Simulation summary

| Crystal | Symmetry | Method | Result |
|---|---|---|---|
| BaIrAl2 | No. 63 | r²SCAN | a-axis plasma energy 4.2 eV; plasma frequency along the b axis 1.9 eV; ωp (E ∥ c) 4.3 eV |
| HoAuIn | No. 189 | r²SCAN | free-carrier plasma frequency 3.5 eV; ⟨v_F²⟩^(1/2) 0.58 ×10⁶ m/s; electron–phonon coupling-weighted log-average phonon energy ħω_log 7.0 meV; root-mean-square phonon energy ħω_2 weighted by electron–phonon coupling 9.5 meV; EPC constant λ × second moment of the phonon energy ⟨ω²⟩ 28 meV²; median phonon energy weighted by α²F(ω)/ω 7.4 meV |
| Sc5Rh4Si10 | No. 127 | GGA-PBEsol | a-axis plasma energy 1.9 eV; ωp (E ∥ c) 4.3 eV |
| NiAs-type NiBi | P63/mmc | r²SCAN | free-carrier plasma frequency 6.4 eV; ⟨v_F²⟩^(1/2) 0.68 ×10⁶ m/s; DOS at EF summed over both spin channels 0.66 per eV per atom; EPC constant λ 0.35; λtr 0.37; λtr-weighted median phonon energy 12 meV |